First-principles data

Fe2CoNi (100) surface [#44], d_slab = 4.9 Å
functional: PBE
work function: 4.27 eV